{"formula": "Ru2MnAl", "sg": "Fm-3m", "case": "(111) surface, ending in half a plane of Mn over Ru", "xc": "DFT (r2SCAN)", "scalar surface stress ½ Tr f (positive if tensile) [N/m]": 1.8}